Calculated properties

Calculations on CsTiBr3 in C2/m, no. 12 with r2SCAN+U+rVV10 yield a shear modulus of 7.5 GPa, a Young's modulus of 19.8 GPa, a Poisson ratio of 0.32, a density of 4.33 g/cm³, a hydrostatic bulk modulus of 18.4 GPa and a universal anisotropy index of 3.1. Calculations on B2 nitinol in Pm-3m, no. 221 with r2SCAN meta-GGA yield a nearest neighbours (Ti–Ni) of 2.59 Å.